Simulation summary

Crystal; Case; Theory; Remark; Quadrupole coupling C_Q of ¹⁷O [MHz]
amorphous InGaZnO4 of low density (5.24 g/cm³); "O atom (bonded to 2 In and 2 Zn; 3.76 Å from the defect) at an O vacancy (charge +2; the missing O was bonded to 2 In and 1 Zn; nearest metals In at 2.0 Å, In at 2.1 Å, Zn at 2.3 Å, Ga at 3.1 Å and Zn at 3.2 Å)"; LAK on r²SCAN geometries; "such values missed their lab check; a learned potential made the glass; includes a lasting rearrangement of the glass"; -2.22